Q: What does DFT-r2SCAN give for the PtSi–Si(001) interface, with Sb segregated at the interface?
A: The interface energy is 0.78 J/m².

Q: What does DFT-r2SCAN give for the Sn–BeTe(001) interface?
A: The interface energy is 0.48 J/m².

Task: estimate the DFT-r2SCAN result for the VB2–GaN(0001) interface.
Answer: interface energy 2.26 J/m²

Task: estimate the DFT-r2SCAN result for the Cr3Ga–ZnTe(001) interface.
Answer: interface energy 1.62 J/m²

Task: estimate the DFT-r2SCAN result for NiSi on Si(001).
Answer: interface energy 1.37 J/m²

Q: What does DFT-r2SCAN give for Ru on ZnSe(001)?
A: The interface energy is 1.74 J/m².

Q: What does DFT-r2SCAN give for the Zr5Te4–4H-SiC(000-1) interface?
A: The interface energy is 1.88 J/m².

Task: estimate the DFT-r2SCAN result for the Cr3Si–Si(110) interface, with Se segregated at the interface.
Answer: interface energy 1.56 J/m²

Task: estimate the DFT-r2SCAN result for the Hf3Ge2–Ge(111) interface.
Answer: interface energy 0.99 J/m²

Task: estimate the DFT-r2SCAN result for the CoAl–BAs(110) interface.
Answer: interface energy 1.75 J/m²

Task: estimate the DFT-r2SCAN result for the VSb2–Ge(110) interface.
Answer: interface energy 0.92 J/m²

Task: estimate the DFT-r2SCAN result for NiAs2 on AlGaN2(0001).
Answer: interface energy 1.56 J/m²

Q: What does DFT-r2SCAN give for the VPt2–InGaP2(110) interface?
A: The interface energy is 0.67 J/m².

Task: estimate the DFT-r2SCAN result for Gd3Si5 on 4H-SiC(0001).
Answer: interface energy 1.78 J/m²

Q: What does DFT-r2SCAN give for the ErAs–Si(001) interface?
A: The interface energy is 1.44 J/m².

Task: estimate the DFT-r2SCAN result for the TaSn2–Si(001) interface.
Answer: interface energy 0.96 J/m²